Calculated properties

Q: What does hybrid DFT (HSE06) give for cubic Ba2C6Ir (space group Fm-3m, #225)?
A: The formation energy is 1.64 eV per atom.